Computed values

crystal, system, functional, remark, initial-state In 1s core-level shift (CLS) from the mean In binding energy in the defect-free film [eV], initial-state chemical shift of the In 1s XPS binding energy from the same atom's defect-free value [eV]
low-density non-crystalline InGaZnO4 (mass density 5.24 g/cm³), "In atom (neighbours O at 2.11, 2.13, 2.19, 2.41 and 2.41 Å; H at 1.92 Å; nearest metal Ga at 2.97 Å; 1.92 Å from the defect) at an O vacancy holding two H (charge 0; as two H on metals; the missing O was bonded to 2 In and 2 Zn; nearest metals Zn at 2.1 Å, In at 2.2 Å, Zn at 2.6 Å, In at 3.2 Å and Ga at 3.4 Å)", r²SCAN, not checked against measurements; a learned potential made the glass; includes a lasting rearrangement of the glass; with the core hole its sign may differ, 0.70, 0.17
a-In–Ga–Zn–O with cation ratio In:Ga:Zn = 10:1:1, "In atom (with a share of the trapped electrons; neighbours O at 2.09, 2.10 and 2.17 Å; nearest metal In at 3.01 Å; 1.44 Å from the defect) at an O vacancy (charge 0; the missing O was bonded to 3 In; nearest metals In at 1.4 Å, In at 2.1 Å, In at 2.2 Å, In at 3.2 Å and In at 3.6 Å)", r²SCAN, not checked against measurements; a learned potential made the glass; with the core hole its sign may differ, 0.33, 0.22
amorphous In-Ga-Zn oxide (In:Ga:Zn = 2:2:1), "In atom (bonded to 5 O; to 6 O without the defect; 2.55 Å from the defect) at interstitial H (charge -1; as a hydroxyl; nearest metals Ga at 2.4 Å, In at 2.6 Å, In at 2.6 Å, In at 2.6 Å and In at 2.9 Å)", r²SCAN, "not checked against measurements; a learned potential made the glass; it may ionize in a larger cell; metals trap two of the electrons, and in HSE06 such forms are almost never as stable as charge +1; without the cell's charged background, about 0.2 eV higher per unit of positive charge; with the core hole its sign may differ", -0.20, -0.22
a-In–Ga–Zn–O with cation ratio In:Ga:Zn = 2:1:2, "In atom (bonded to 5 O; 3.78 Å from the defect) at interstitial H (charge +1; as a hydroxyl; nearest metals In at 2.5 Å, In at 2.7 Å, In at 2.8 Å, Zn at 2.8 Å and In at 2.9 Å)", r²SCAN, "not checked against measurements; a learned potential made the glass; includes a lasting rearrangement of the glass; without the cell's charged background, about 0.2 eV higher per unit of positive charge; with the core hole its sign may differ", 0.16, -0.08